r2SCAN+rVV10 run on short-circuited W(110)/Pca2_1-Hf₀.₅Zr₀.₅O₂(001)/W(110) heterostructure, 8 cation planes thick, ordered alloy, bcc W strained to fit the film, single domain, polarization counted from cubic fluorite, with Ge in place of all the outermost cations at its top interface, polarized toward the top interface, at the interface that the polarization points away from (remark: not checked against measurements; an interface reacted) finished: areal number density of film O to electrode W contacts = 18.9 per nm², closest O(film)···W(electrode) contact = 2.07 Å, average length of interfacial contacts between O atoms of the film and W atoms of the electrode = 2.18 Å, areal number density of film Zr to electrode W contacts = 13.9 per nm², closest Zr(film)···W(electrode) contact = 2.93 Å, average length of interfacial contacts between Zr atoms of the film and W atoms of the electrode = 3.40 Å